Calculated properties

AgSbSe2 in R-3m by HSEsol => magnetic moment per atom 0.0 μB per atom